First-principles data

Compound & System & Functional & Remark & in-plane infrared intensity I_x + I_y per cell [km/mol] \\
\hline
α-cristobalite SiO2(101) with a single-silanol density of 4.9 nm⁻² & band of the antisymmetric C-H stretch of CH3 bonded to C (4 modes per cell) at the reacting site after the step O-HfCl3* + iPrOH → O-HfCl2(OiPr)* + HCl (earlier: HfCl4 binds at O-H and loses Cl as HCl), cell area 1.6 nm² & DFT (PBEsol) & not checked against measurements; another conformer than in r2SCAN+rVV10; the product may have lower forms; rough, from few k-points & 36 \\
OH/Si(111) at 1 ML coverage (one OH atop each surface Si) & band of the O-H stretch of weakly hydrogen-bonded OH bonded to Si (mixed with the O-H stretch of OH bonded to Si; one mode per cell) at the reacting site after the step O-H* + SiMe3(NMe2) → O-SiMe3* + HNMe2, cell area 1.2 nm² & DFT (PBEsol) & not checked against measurements; an idealized termination; the product may have lower forms; rough, from few k-points & 180 \\